Calculated properties

| crystal | functional | remark | log10 of the rate constant for desorption in s⁻¹ at 200 °C | log10 of the rate constant for desorption in s⁻¹ at 300 °C | log10 of the rate constant for desorption in s⁻¹ at 400 °C |
|---|---|---|---|---|---|
| CH2CHNCH2 adsorbed on Al-terminated Ni2Al3(10-11) | detailed balance with unit sticking on rev-vdW-DF2 | this method missed its lab check on binding energies | -14.9 | -9.0 | -4.9 |